DFT results

monoclinic AsCa3P (P21/c) by r2SCAN+rVV10 shifted to the HSE06 gap → static index of refraction (electronic only) 2.82, optical dielectric constant 7.94, n(589 nm) 3.51, optical birefringence (λ → ∞) 0.041, birefringence at a wavelength of 589 nm 0.150, threshold energy for direct absorption of 1 per micrometer 1.68 eV
tetragonal Cl5Pu2Rb (I4/mcm) by r2SCAN+U → calculated direct band gap 0.39 eV, calculated band gap with SOC 0.08 eV
monoclinic Ca2Ga3Rh2 (C2/m) by r²SCAN → bulk modulus K 79 GPa
TlCuMnSe2 (I-4m2) by r²SCAN → hole effective mass in the ab plane 0.68 m₀
tetragonal As2Ru2Sr (I4/mmm) by r²SCAN → average atomic basin volume of strontium from Bader analysis 19.0 Å^3, average atomic basin volume of ruthenium from Bader analysis 18.6 Å^3, average atomic basin volume of arsenic from Bader analysis 21.6 Å^3
hexagonal IrSc3Te2Zr3 (P-62m) by r²SCAN → nearest-neighbour Sc–Ir distance 2.64 Å, nearest-neighbour Sc–Te distance 3.00 Å, nearest-neighbour Zr–Te distance 3.01 Å
CuPtIrS4 (Imma) by r²SCAN → valence-band separation E_v1 − E_v2 0.15 eV
C10H26Co3N4O20P4 (P-1) by r2SCAN+U+rVV10 → mean net atomic charge of N from Bader analysis -1.33 e, mean net atomic charge of H from Bader analysis 0.43 e, mean net atomic charge of Co from Bader analysis 1.48 e, mean net atomic charge of C from Bader analysis 0.31 e, mean net atomic charge of P from Bader analysis 3.64 e, mean net atomic charge of O from Bader analysis -1.40 e
LaSc4 (I4/m) by r²SCAN → absolute value of the nuclear quadrupole coupling constant of scandium 11.4 MHz, highest nuclear quadrupole resonance frequency of scandium 2.43 MHz
monoclinic AcNa3Pu2S6 (C2/m) by r2SCAN shifted to the HSE06 gap → refractive index along c* at a wavelength of 589 nm 2.09, n(589 nm) at 27° from the b axis 2.29, refractive index for 589 nm light polarised at an angle of 27° to the a-axis 2.32
orthorhombic LaPd2Zn10 (Fmmm) by r²SCAN → L* 84, CIELAB a* (+ red, − green) 0.00, color parameter b* 1, chroma (C*_ab) 1
monoclinic AcCdKSe3 (P21/m) by r2SCAN+rVV10 → principal EFG component V_zz at the Ac site 14.2 ×10²¹ V/m², η of the EFG at Ac 0.32
K3In2I5 (C2/m) by r2SCAN+rVV10 → average atomic basin volume of potassium from Bader analysis 22.8 Å^3, average atomic basin volume of indium from Bader analysis 33.1 Å^3, average atomic basin volume of iodine from Bader analysis 57.8 Å^3
Ce2Fe17N3 (R-3m) by r²SCAN → occupation n_5d per Ce atom 2.4, centroid of the occupied Ce 5d PDOS (E_F = 0) -2.77 eV, occupation n_4f per Ce atom 1.1, centroid of the occupied Ce 4f PDOS (E_F = 0) -0.72 eV, occupation n_3d per Fe atom 6.7, centroid of the occupied Fe 3d PDOS (E_F = 0) -2.69 eV
Mg3ZnGa (P1) by r²SCAN → bandwidth of hyperbolic dispersion 0.00 eV, average imaginary part of the interband relative permittivity (800–2500 nm) 85
monoclinic AcNa3Te6Y2 (C2/m) by r2SCAN+rVV10 → E above hull 11 meV/atom, cohesive energy E_c 4.17 eV atom⁻¹, theoretical density 5.22 g/cc, E_form (SOC) -1.583 eV atom⁻¹
cubic La2O7Pt2 (Fd-3m) by HSE06 → calculated direct band gap 2.92 eV, calculated band gap with SOC 2.44 eV, calculated smallest direct gap including spin–orbit coupling (SOC) 2.60 eV
tetragonal Bi2Ca4Sb (I-42d) by r2SCAN+rVV10 → modulus of rigidity (G) 19.3 GPa, Young's modulus E 50.0 GPa, Poisson's ratio 0.29, theoretical density 5.36 g/cc, K 40.4 GPa, universal elastic anisotropy index 0.50
cubic Ag2O6SbTa (Fm-3m) by r²SCAN → occupation n_5p per Sb atom 1.0, centre of gravity of the occupied Sb 5p states with respect to the top of the valence band -5.64 eV, occupation n_2p per O atom 5.0, centre of gravity of the occupied O 2p states with respect to the top of the valence band -2.87 eV
KSeO2Cl (P21/m) by r²SCAN → principal EFG component V_zz at the K site -0.41 ×10²¹ V/m², η of the EFG at K 0.10, absolute value of the nuclear quadrupole coupling constant of potassium 0.604 MHz, highest nuclear quadrupole resonance frequency of potassium 0.303 MHz, principal EFG component V_zz at the Se site -34.1 ×10²¹ V/m², η of the EFG at Se 0.70
orthorhombic AmNpO3 (Pnma) by r2SCAN+U → neptunium site moment 2.81 Bohr magnetons, americium site moment 5.97 Bohr magnetons
Rb2NpI4Cl2 (C2/m) by r2SCAN+U → average atomic basin volume of rubidium from Bader analysis 32.1 Å^3, average atomic basin volume of neptunium from Bader analysis 20.2 Å^3, average atomic basin volume of iodine from Bader analysis 53.1 Å^3, average atomic basin volume of chlorine from Bader analysis 35.7 Å^3
rhombohedral PPt3Te4Y8 (R-3m) by r2SCAN+rVV10 → unscreened free-electron (Drude) plasma energy 2.10 eV, smallest eigenvalue of the unscreened plasma frequency tensor 1.77 eV, lowest-energy plasmon 14.68 eV, opaque-surface solar absorptance α_sol 60 %, light transmittance τ_v of a 10 nm layer 59 %, bandwidth of hyperbolic dispersion 0.00 eV
tetragonal AlMgSr2 (P4/mmm) by r²SCAN → L* 82, CIELAB a* (+ red, − green) -1, color parameter b* 2, chroma (C*_ab) 3